[HSE06 on r2SCAN+rVV10 geometries] tetragonal (P42/nmc) ZrO2 with Y on 6.25% of the cation sites and compensating vacancies on 1.56% of the O sites, clamped to the polar phase's (001) plane at -3% biaxial strain, in its own lowest orientation, one quasi-random Zr30Y2O63 cell (remark: the same calculation in r2SCAN+rVV10 missed its lab check): energy relative to the polar orthorhombic Pca2_1 film = -29.0 meV per formula unit
[HSE06-D3(BJ)//r2SCAN+rVV10] LaF3 (0001) surface, reaction La(Me2amd)* + 2 F* → La vacancy + LaF2(Me2amd)(g) (Me2amd = N,N'-dimethylacetamidinate) at a top La atom (originally bonded to 9 F), 1.33 nm² supercell (remark: not checked against measurements): energy required for desorption of the etch product = 5.45 eV